First-principles data

crystal, symmetry, case, functional, remark, hole mass (harmonic mean over directions) [m_e]
InGa4Al3N8, "Cm, monoclinic", "ε_[001] = +3%, uniaxial", PBE, doubtful, 0.628